Simulation summary

Formula & Space group & System & Theory & Result \\
\hline
gold & Fm$\bar{3}$m, cubic & substitutional Zr (Au site) at the 1/2⟨110⟩ dislocation of edge character, Burgers vector 1/2⟨110⟩, line along ⟨112⟩, glide plane (111), one defect per 10.0 Å of line & DFT (PBEsol) & nearest-neighbor distance of Zr at the dislocation core 2.81 Å; Löwdin atomic charge of Zr at the dislocation core -0.04 e; distance r from the core center, most stable site 4.9 Å; excess Voronoi volume of its most stable site in the clean dislocation core 5.3 % \\
elemental silicon & Fd$\bar{3}$m, cubic & interstitial zirconium atom at a 30° Shockley partial dislocation, Burgers vector 1/6⟨112⟩, line along ⟨110⟩, glide plane (111), core structure: glide set, with its core atoms paired along the line, one defect per 15.4 Å of line & DFT (r2SCAN) & shortest bond length of Zr at the dislocation core in the +1 charge state 2.58 Å; Löwdin charge on Zr at the dislocation core in charge state +1 0.40 e; Hirshfeld moment on the Zr atom at the dislocation core (q = +1) 0.37 μB; distance of the lowest-energy site from the dislocation core centre, charge state +1 0.9 Å; excess Voronoi volume of its most stable site in the clean dislocation core, for charge state +1 4.4 % \\